{"compound": "ordered Sn0.25Si0.75", "space_group": "P-4m2, No. 115", "system": "biaxial ε∥ = -1.5%, (001) plane", "method": "GFN1-xTB (tight binding)", "min. optical phonon freq. at Γ (imag. as negative) [1/cm]": 70.64}
{"compound": "ordered CuIn0.5Al0.5O2", "space_group": "P-3m1, No. 164", "system": "+1.2% [1-100] uniaxial strain", "method": "PBE", "min. optical phonon freq. at Γ (imag. as negative) [1/cm]": 51.81}
{"compound": "NbS2 (niobium disulfide)", "system": "sheet", "method": "GFN1-xTB (tight binding)", "min. optical phonon freq. at Γ (imag. as negative) [1/cm]": 187.5}
{"compound": "MoP (molybdenum phosphide)", "space_group": "P6_3/mmc, No. 194", "system": "biaxial ε∥ = +3%, (0001) plane", "method": "SevenNet-l3i5 (machine-learned potential)", "min. optical phonon freq. at Γ (imag. as negative) [1/cm]": 102.9}
{"compound": "Al3Sc3YN7", "space_group": "R3m, No. 160", "method": "PET-OMAD-S (machine-learned potential)", "min. optical phonon freq. at Γ (imag. as negative) [1/cm]": 88.15}
{"compound": "BiSrSbO6", "space_group": "P312, No. 149", "system": "at 20 GPa", "method": "PBE", "min. optical phonon freq. at Γ (imag. as negative) [1/cm]": 31.58, "mean clamped-ion dielectric constant": 4.151, "long-wavelength index of refraction (isotropic average)": 2.038, "birefringence (ne − no)": -0.231}
{"compound": "Mg2PBr", "space_group": "P3m1", "system": "-3.6% biaxial strain in the (0001) plane, other dimensions held", "method": "SevenNet-l3i5 (machine-learned potential)", "min. optical phonon freq. at Γ (imag. as negative) [1/cm]": 79.80}
{"compound": "BiSbSeTe2", "space_group": "R3m, No. 160", "system": "at 6 GPa", "method": "PET-MAD-S 1.6+D3(BJ) (machine-learned potential)", "min. optical phonon freq. at Γ (imag. as negative) [1/cm]": 52.31}
{"compound": "Co2Hf", "space_group": "Fd-3m, No. 227", "system": "at 12 GPa", "method": "PBE", "min. optical phonon freq. at Γ (imag. as negative) [1/cm]": 107.8}
{"compound": "CoCu3", "space_group": "P4/mmm, No. 123", "method": "PET-OMat-S (machine-learned potential)", "min. optical phonon freq. at Γ (imag. as negative) [1/cm]": -67.58}
{"compound": "ZnSiN2 (zinc silicon nitride)", "space_group": "P3m1, No. 156", "system": "at 4.5 GPa", "method": "PBE", "min. optical phonon freq. at Γ (imag. as negative) [1/cm]": 161.3}
{"compound": "Cs3AlF6 (cesium hexafluoroaluminate)", "space_group": "Fm-3m, No. 225", "method": "PBE", "min. optical phonon freq. at Γ (imag. as negative) [1/cm]": -40.54}
{"compound": "ordered In0.5Al0.5Sb", "space_group": "P-4m2, No. 115", "method": "LDA", "min. optical phonon freq. at Γ (imag. as negative) [1/cm]": 48.96}
{"compound": "NiAs-type MnSe", "space_group": "P63/mmc", "system": "+1% biaxial strain in the (0001) plane", "method": "LDA", "min. optical phonon freq. at Γ (imag. as negative) [1/cm]": 106.6}
{"compound": "ordered RuGe0.5Si0.5", "space_group": "Fm-3m, No. 225", "method": "r2SCAN", "min. optical phonon freq. at Γ (imag. as negative) [1/cm]": 182.8}
{"compound": "ordered LiTa0.5Nb0.5O3", "space_group": "R-3, No. 148", "method": "LDA", "min. optical phonon freq. at Γ (imag. as negative) [1/cm]": -41.86}